DFT results

Calculations on hexagonal PbPt2Si2 (space group P63/mmc) with r2SCAN+SOC yield a volume of 18.5 Å³/atom.
With DFT-r2SCAN, we obtain for tetragonal Al5Ni3PtCo (space group P4mm) (P4mm atomic arrangement with 9% mixed pairs) a volume of 12.2 Å³/atom.
With DFT-r2SCAN, we obtain for monoclinic Pd8Pt3Fe (space group P2/m) a density of states within about 0.4 eV of the Fermi level of 1.065 states/eV per atom, a spin polarisation near the Fermi level of -23.28 % and a largest spin moment on one atom of 3.517 μB.
With MGGAC, we obtain for tetragonal Al3Co4Ti (space group I4/mmm) (pressure: 12 GPa) a density of states within about 0.2 eV of the Fermi level of 0.461 states/eV per atom, a spin polarisation near the Fermi level of 72.06 % and a largest spin moment on one atom of 0.517 μB.